Computed values

HF-adsorbed α-cristobalite SiO2(101) (4.9 molecules/nm² on a surface already bearing 4.9 F/nm²), periodic surface cell, 1.63 nm² in area
functional: r2SCAN+rVV10
remark: a rebuilt layer, which a real surface needn't reach
Q_Bader (mean, before modification) of surface Si that ends up bonded to 1 added F: 3.37 e
Q_Bader (mean, after modification) of surface Si bonded to 1 added F: 3.38 e
average initial length of the Si–O back bonds left unbroken by the modification, for surface Si atoms that bond to 1 added F: 1.613 angstrom
mean bond distance from surface Si carrying 1 added F to its back-bonded O neighbours, intact bonds, after modification: 1.602 angstrom

F-covered Cu(110) at a coverage of 5.6 F atoms/nm², starting from the clean surface, periodic surface cell, 0.72 nm² in area
functional: r2SCAN+rVV10
Q_Bader (mean, before modification) of surface Cu that ends up bonded to 1 added F: 0.00 e
Q_Bader (mean, after modification) of surface Cu bonded to 1 added F: 0.31 e
initial mean bond distance to back-bonded Cu neighbors, intact bonds, for surface Cu that takes up 1 added F: 2.474 angstrom
mean interatomic distance along intact Cu–Cu back bonds in the modified surface, for surface Cu binding 1 added F: 2.509 angstrom

slab of GaN(0001) passivated with OH on ¾ of its uppermost Ga atoms and H2O on the remaining ¼, at an added HF coverage of 3.8 per nm², periodic surface cell, 1.05 nm² in area
functional: r2SCAN+rVV10
remark: a rebuilt layer, which a real surface needn't reach; the polar slab has an unscreened field; the starting surface has a lower form
Q_Bader (mean, before modification) of surface Ga that ends up bonded to 1 added F: 1.74 e
Q_Bader (mean, after modification) of surface Ga bonded to 1 added F: 1.78 e
average initial length of the Ga–N back bonds left unbroken by the modification, for surface Ga atoms that bond to 1 added F: 1.944 angstrom
mean bond distance from surface Ga carrying 1 added F to its back-bonded N neighbours, intact bonds, after modification: 1.926 angstrom

O-covered Al(100) at a coverage of 9.4 O atoms/nm², starting from the clean surface, periodic surface cell, 1.27 nm² in area
functional: r2SCAN+rVV10
remark: a rebuilt layer, which a real surface needn't reach
Q_Bader (mean, before modification) of surface Al that ends up bonded to 3 added O: 0.00 e
Q_Bader (mean, after modification) of surface Al bonded to 3 added O: 2.04 e
initial mean bond distance to back-bonded Al neighbors, intact bonds, for surface Al that takes up 3 added O: 2.834 angstrom
mean interatomic distance along intact Al–Al back bonds in the modified surface, for surface Al binding 3 added O: 2.985 angstrom

AlN(10-10), with one F on each top Al and one H on each top N, after replacing 1.1 N per nm² by 3 F each, periodic surface cell, 0.93 nm² in area
functional: r2SCAN+rVV10
remark: a rebuilt layer, which a real surface needn't reach
Q_Bader (mean, before modification) of surface Al that ends up bonded to 1 added F: 2.51 e
Q_Bader (mean, after modification) of surface Al bonded to 1 added F: 2.53 e
average initial length of the Al–N back bonds left unbroken by the modification, for surface Al atoms that bond to 1 added F: 1.882 angstrom
mean bond distance from surface Al carrying 1 added F to its back-bonded N neighbours, intact bonds, after modification: 1.857 angstrom

α-Al2O3(0001) bearing 15.3 bridging OH groups per nm², after uptake of 1.5 HCl per nm², periodic surface cell, 1.37 nm² in area
functional: r2SCAN+rVV10
Q_Bader (mean, before modification) of surface O that ends up bonded to 1 added H: -1.50 e
Q_Bader (mean, after modification) of surface O bonded to 1 added H: -1.42 e
average initial length of the O–Al back bonds left unbroken by the modification, for surface O atoms that bond to 1 added H: 1.871 angstrom
mean bond distance from surface O carrying 1 added H to its back-bonded Al neighbours, intact bonds, after modification: 1.982 angstrom

F-containing a-HfO2 with 3.3 HF/nm² adsorbed (rearranged structure), periodic surface cell, 1.20 nm² in area
functional: r2SCAN+rVV10
remark: a rebuilt layer, which a real surface needn't reach; one patch of a glass that a learned potential made
initial mean Bader charge on lifted surface O with 2 bonds to added H: -1.28 e
average Bader charge after modification on lifted surface O bonded to 2 added H: -1.23 e
initial mean length of the O–Hf back bonds that survive modification, for surface O that ends up lifted and bonded to 2 added H: 1.955 angstrom
final mean length of the O–Hf back bonds that survive modification, for surface O lifted and bonded to 2 added H: 2.198 angstrom

initially bare (10-10) surface of wurtzite ZnO, with 0.7 nm⁻² O each replaced by 2 Cl, periodic surface cell, 1.34 nm² in area
functional: r2SCAN+rVV10
Q_Bader (mean, before modification) of surface Zn that ends up bonded to 1 added Cl: 1.27 e
Q_Bader (mean, after modification) of surface Zn bonded to 1 added Cl: 1.27 e
average initial length of the Zn–O back bonds left unbroken by the modification, for surface Zn atoms that bond to 1 added Cl: 1.946 angstrom
mean bond distance from surface Zn carrying 1 added Cl to its back-bonded O neighbours, intact bonds, after modification: 1.939 angstrom

initially clean rutile TiO2(110) with 3.5 adsorbed HBr molecules per nm², periodic surface cell, 1.15 nm² in area
functional: r2SCAN+rVV10
remark: sensitive to the slab's thickness
Q_Bader (mean, before modification) of surface O that ends up bonded to 1 added H: -1.04 e
Q_Bader (mean, after modification) of surface O bonded to 1 added H: -1.22 e
average initial length of the O–Ti back bonds left unbroken by the modification, for surface O atoms that bond to 1 added H: 1.817 angstrom
mean bond distance from surface O carrying 1 added H to its back-bonded Ti neighbours, intact bonds, after modification: 1.996 angstrom

Si(100)-(2×1), with one H on each dimer atom, after adsorbing 5.1 HCl per nm², 1.18 nm² cell
functional: r2SCAN+rVV10
remark: a rebuilt layer, which a real surface needn't reach
Q_Bader (mean, before modification) of surface Si that ends up bonded to 1 added H: 0.45 e
Q_Bader (mean, after modification) of surface Si bonded to 1 added H: 1.30 e
initial mean bond distance to back-bonded Si neighbors, intact bonds, for surface Si that takes up 1 added H: 2.359 angstrom
mean interatomic distance along intact Si–Si back bonds in the modified surface, for surface Si binding 1 added H: 2.349 angstrom

TiN(100), starting from the clean surface, with 5.6 N per nm² each exchanged for 3 Cl, periodic surface cell, 0.71 nm² in area
functional: r2SCAN+rVV10
remark: a rebuilt layer, which a real surface needn't reach
Q_Bader (mean, before modification) of surface Ti that ends up bonded to 1 added Cl: 1.79 e
Q_Bader (mean, after modification) of surface Ti bonded to 1 added Cl: 1.75 e
average initial length of the Ti–N back bonds left unbroken by the modification, for surface Ti atoms that bond to 1 added Cl: 2.105 angstrom
mean bond distance from surface Ti carrying 1 added Cl to its back-bonded N neighbours, intact bonds, after modification: 2.089 angstrom

rearranged OH-terminated amorphous InGaZnO4 after adsorption of 3.4 HF/nm², periodic surface cell, 1.16 nm² in area
functional: r2SCAN+rVV10
remark: a rebuilt layer, which a real surface needn't reach; one patch of a glass that a learned potential made
Q_Bader (mean, before modification) of surface Ga that ends up bonded to 1 added F: 1.93 e
Q_Bader (mean, after modification) of surface Ga bonded to 1 added F: 1.98 e
average initial length of the Ga–O back bonds left unbroken by the modification, for surface Ga atoms that bond to 1 added F: 1.859 angstrom
mean bond distance from surface Ga carrying 1 added F to its back-bonded O neighbours, intact bonds, after modification: 1.923 angstrom

rearranged fluorinated β-Ga2O3(010) surface (terminal and bridging F) at an adsorbed HF coverage of 2.9 nm⁻², periodic surface cell, 1.37 nm² in area
functional: r2SCAN+rVV10
remark: a rebuilt layer, which a real surface needn't reach
Q_Bader (mean, before modification) of surface Ga that ends up bonded to 1 added F: 2.06 e
Q_Bader (mean, after modification) of surface Ga bonded to 1 added F: 2.10 e
avg. length of intact Ga–F/Ga–O back bonds, before modification, surface Ga binding 1 added F: 1.971 angstrom
modified-surface average length of uncleaved back bonds to fluorine and oxygen, for surface gallium bound to 1 of the introduced fluorine atoms: 1.970 angstrom

HF-modified α-MoO3(010) (10.8 molecules/nm² adsorbed on the bare surface), periodic surface cell, 1.29 nm² in area
functional: r2SCAN+rVV10
remark: a rebuilt layer, which a real surface needn't reach; the slab may be too thin
initial mean Bader charge on lifted surface O with 2 bonds to added H: -0.96 e
average Bader charge after modification on lifted surface O bonded to 2 added H: -1.26 e

HCl-dosed m-ZrO2(-111), initially clean, at an uptake of 5.3 HCl nm⁻², periodic surface cell, 1.33 nm² in area
functional: r2SCAN+rVV10
remark: a rebuilt layer, which a real surface needn't reach
Q_Bader (mean, before modification) of surface Zr that ends up bonded to 1 added Cl: 2.65 e
Q_Bader (mean, after modification) of surface Zr bonded to 1 added Cl: 2.65 e
average initial length of the Zr–O back bonds left unbroken by the modification, for surface Zr atoms that bond to 1 added Cl: 2.162 angstrom
mean bond distance from surface Zr carrying 1 added Cl to its back-bonded O neighbours, intact bonds, after modification: 2.145 angstrom

surface-hydroxylated bixbyite In2O3(111) (3.4 × 10¹⁴ bridging OH/cm²) after HCl uptake of 2.3 × 10¹⁴ cm⁻², periodic surface cell, 1.78 nm² in area
functional: r2SCAN+rVV10
remark: a rebuilt layer, which a real surface needn't reach
Q_Bader (mean, before modification) of surface O that ends up bonded to 1 added H: -1.26 e
Q_Bader (mean, after modification) of surface O bonded to 1 added H: -1.25 e
average initial length of the O–In back bonds left unbroken by the modification, for surface O atoms that bond to 1 added H: 2.171 angstrom
mean bond distance from surface O carrying 1 added H to its back-bonded In neighbours, intact bonds, after modification: 2.285 angstrom